Simulation summary

clean Cu(111), ordered monolayer of the alkyne C20H38 (R-C≡CH → RCC* + ½ H2, R = octadecyl), areal density 4.55 nm⁻², 1-molecule supercell / optB88-vdW on rev-vdW-DF2 geometries (remark: this kind of calculation missed its lab check; such changes were mostly too negative; noisy by about 0.05 eV) / ΔWF upon coating -1.81 eV
adsorbate-free α-Al2O3(0001), ordered monolayer of the alcohol C4H10O (R-OH → RO* + H*, R = butyl, H* on a surface anion), areal density 3.41 nm⁻², 2-molecule supercell / rev-vdW-DF2 (remark: this kind of calculation missed its lab check; such changes were mostly too negative; protons moved, so the layer isn't quite the equation's product; a surface atom has sunk, which raises the work function, and another form may be as low) / work function change upon coating (vacuum level shift, no band bending) -0.34 eV
bare monoclinic HfO2(-111), ordered monolayer of the carboxylic acid C19H38O2 (R-COOH → RCOO* + H*, R = octadecyl, H* on a surface anion), 4.58 molecules per nm², 2 per cell / BEEF-vdW on rev-vdW-DF2 geometries (remark: this kind of calculation missed its lab check; such changes were mostly too negative) / work function change upon coating (vacuum level shift, no band bending) -1.40 eV
clean TiO2 anatase (101), ordered monolayer of the alcohol C8H18O (R-OH → RO* + H*, R = octyl, H* on a surface anion), areal density 3.45 nm⁻², 2-molecule supercell / optB88-vdW on rev-vdW-DF2 geometries (remark: this kind of calculation missed its lab check; such changes were mostly too negative; protons moved, so the layer isn't quite the equation's product) / work function change upon coating (vacuum level shift, no band bending) -1.47 eV